Computed values

* InAs(110) surface, no adsorbates or surface termination groups, reaction N2H4 → NHNH2* + H* (dissociative adsorption), 1.57 nm² cell: RPBE//r2SCAN+rVV10 (remark: r2SCAN+rVV10 missed its lab check on barriers) Ea from the adsorbed state 2.04 eV, relative energy of the transition state (zero = separated reactants) 1.44 eV, reverse barrier 0.32 eV